{"formula": "Au₃In₂Bi₂(110) surface", "sg": "C2/m", "case": "8.1 Å film", "xc": "optB88-vdW", "density of electronic states g(E) within roughly 0.2 eV on either side of the Fermi level [states/eV per atom]": 0.489}
{"formula": "ordered In₀.₅Al₀.₅Sb₀.₅As₀.₅(112̄0) surface", "sg": "P3m1", "case": "8.6 Å film", "xc": "N12", "remark": "doubtful: it includes the strain energy of another functional's geometry", "surface energy γ [J/m²]": 0.42}